Computed values

Calculations on a Zn atom (bonded to 4 O at 1.98 to 2.01 Å) in non-crystalline InGaZnO4 (pristine structure from quench run 2) with r²SCAN with semicore states (remark: such values missed their lab check; a learned potential made the glass) yield a C_Q(⁶⁷Zn) of 16.6 MHz.